Heusler Pd₂TiSn(111) surface / r²SCAN / surface energy: 1.37 J m-2
B₃AsP₂(331̄) surface (Cc, #9) / r²SCAN / surface energy: 1.91 J m-2
Hf₂(O₂)(PO₄)₂(100) surface (Cmce, #64) / r²SCAN / surface energy: 0.71 J m-2
Ba3CaSn2RuO10 (P-1), (001) surface / r²SCAN / surface energy: 0.58 J m-2